First-principles data

Compound	Symmetry	System	Functional	Result
CdBH5	C2/c	-1% biaxial strain in the (001) plane	DFT-HSE06	m_e* 0.60 m_0
tetragonal MnPd5As	P4/mmm	magnetic ordering: 120° spiral	DFT-PBEsol	magnetization M 0.00 Bohr magnetons per atom
Sn7Si	P-4m2	-	SevenNet-0 (machine-learned potential)	cell volume per atom 34.1 Å^3/atom
monoclinic Zr4HfWN6	C2/m	-	DFT-r2SCAN	average distance from the W site to its 4 nearest neighbors 2.087 Å
tetragonal MnFe2PdCo2	P4mm	-	MACE-MPA-0 (machine-learned potential)	cell volume per atom 12.7 Å^3/atom
monoclinic Ag5Ni3	P2/m	-	HSE03	density of electronic states g(E) within roughly 0.2 eV on either side of the Fermi level 0.410 states/eV per atom
Na2BePbP2	P3m1	-3% biaxial strain in the (0001) plane	DFT-r2SCAN	cell volume per atom 20.8 Å^3/atom
demicheleite-(Br) (BiSBr)	Pnma	+3.6% biaxial strain in the (010) plane	GLLB-SC	reciprocal of the direction-averaged inverse hole effective mass 1.188 m_0
tetragonal Ti5WRu4	P4/mmm	-	MACE-MPA-0 (machine-learned potential)	C44 80.08 GPa; ν_VRH 0.304; longitudinal sound velocity v_l (polycrystalline) 6.074 km s⁻¹; isotropic aggregate V_S 3.220 km s⁻¹; θ_D from the mean sound velocity 435.9 K
orthorhombic Ru3Co	Imm2	-	DFT-PBEsol	density of electronic states g(E) within roughly 0.2 eV on either side of the Fermi level 1.059 states/eV per atom; average electron speed at the Fermi level 3.889 10⁵ m/s; spin polarization P close to the Fermi level 5.76 %; modulus of rigidity (Hill average) 171.7 GPa; Hill-averaged Young's modulus 437.0 GPa; maximum local spin moment 0.529 Bohr magnetons
Cd6S5Se	R3m	-	DFT-r2SCAN	m_e* 0.14 m_0
Hf3Rh2PdAl3	P-62m	-1% biaxial strain in the (0001) plane	PET-OMat-S (machine-learned potential)	cell volume per atom 17.1 Å^3/atom
cubic CrRuFeGa	F-43m	-	DFT-r2SCAN	reflectivity R(λ = 589 nm) 60.27 %; real part of the complex refractive index at 589 nm 3.939; real part of the complex refractive index at 193 nm 1.217; optical constant k at λ = 193 nm 2.163
tetragonal Ag8Pb	I4/mmm	-	PET-MAD-S 1.6 (machine-learned potential)	formation energy 0.05 eV per atom
orthorhombic CrSI	Pmmn	-	LDA (VWN)+U	maximum local spin moment 2.962 Bohr magnetons
monoclinic KBrI6	C2/m	-	SevenNet-l3i5+D3(BJ) (machine-learned potential)	compression modulus 12 GPa